beta-V2N, +0.5% uniaxial strain along [11-20]
functional: GFN1-xTB (tight binding)
total energy per atom referenced to zero strain: 0.213 meV atom⁻¹
uniaxial tensile stress (negative in compression): 0.841 GPa

ZrPtSe4 (space group P2/c), +1% biaxial strain in the (100) plane
functional: PET-MAD-S 1.6+D3(BJ) (machine-learned potential)
total energy per atom referenced to zero strain: 1.236 meV atom⁻¹
half-trace of the in-plane stress tensor (compression negative): 0.807 GPa

HfNCl (space group R-3m), +0.5% biaxial strain in the (0001) plane
functional: PBE+D3(BJ)
total energy per atom referenced to zero strain: 0.621 meV atom⁻¹
half-trace of the in-plane stress tensor (compression negative): 1.284 GPa

MnCoGeSi (space group P21), +2% biaxial strain in the (001) plane, other dimensions held
functional: MACE-MPA-0 (machine-learned potential)
total energy per atom referenced to zero strain: 9.593 meV atom⁻¹
half-trace of the in-plane stress tensor (compression negative): 6.041 GPa

ordered Hf0.25Zr0.25Ti0.5Si (space group Pm), +0.75% biaxial strain in the (010) plane
functional: SevenNet-l3i5 (machine-learned potential)
total energy per atom referenced to zero strain: 1.300 meV atom⁻¹
half-trace of the in-plane stress tensor (compression negative): 1.673 GPa

AgIn3 (space group I4/mmm), -2% biaxial strain in the (001) plane
functional: MACE-MPA-0 (machine-learned potential)
total energy per atom referenced to zero strain: 2.444 meV atom⁻¹
half-trace of the in-plane stress tensor (compression negative): -0.802 GPa

ScAl2N3 (space group P3m1), +2% biaxial strain in the (0001) plane, other dimensions held
functional: DFT-PBE
total energy per atom referenced to zero strain: 11.67 meV atom⁻¹
half-trace of the in-plane stress tensor (compression negative): 7.452 GPa

InAlO3 (space group P63/mmc), -1% biaxial strain in the (10-10) plane
functional: DFT-PBE
total energy per atom referenced to zero strain: 2.097 meV atom⁻¹
half-trace of the in-plane stress tensor (compression negative): -2.984 GPa

InAl2BP4 (space group P3m1), +0.75% uniaxial strain along [0001]
functional: DFT-r2SCAN
total energy per atom referenced to zero strain: 0.681 meV atom⁻¹
uniaxial tensile stress (negative in compression): 1.539 GPa

ZrSiO4 (space group P4/nbm), +3% shear strain between [100] and [001]
functional: MACE-MPA-0+D3(BJ) (machine-learned potential)
total energy per atom referenced to zero strain: 2.593 meV atom⁻¹
tangential stress: 2.782 GPa

Pt3PdSi2 (space group Amm2), +2% biaxial strain in the (010) plane
functional: MACE-MPA-0 (machine-learned potential)
total energy per atom referenced to zero strain: 5.856 meV atom⁻¹
half-trace of the in-plane stress tensor (compression negative): 1.537 GPa

ordered Ge0.5Si2Sn0.5C2 (space group Imm2), +1% biaxial strain in the (001) plane
functional: MACE-MPA-0 (machine-learned potential)
total energy per atom referenced to zero strain: 1.731 meV atom⁻¹
half-trace of the in-plane stress tensor (compression negative): 2.088 GPa

BiSbTe3, freestanding sheet, +1% biaxial strain in its plane
functional: PET-MAD-S 1.6 (machine-learned potential)
total energy per atom referenced to zero strain: 1.130 meV atom⁻¹
mean in-plane stress (σ_xx + σ_yy)/2 (negative in compression): 0.552 N/m

Ga3AlO6 (space group R3), +3.6% uniaxial strain along [11-20], other dimensions held
functional: SevenNet-l3i5 (machine-learned potential)
total energy per atom referenced to zero strain: 13.64 meV atom⁻¹
uniaxial tensile stress (negative in compression): 12.01 GPa

trigonal Te (space group P3_121), +2% uniaxial strain along [11-20]
functional: PBE+D3
total energy per atom referenced to zero strain: 1.135 meV atom⁻¹
uniaxial tensile stress (negative in compression): 0.518 GPa

hexagonal La2O2S, -0.75% biaxial strain in the (0001) plane
functional: RPBE
total energy per atom referenced to zero strain: 1.343 meV atom⁻¹
half-trace of the in-plane stress tensor (compression negative): -1.383 GPa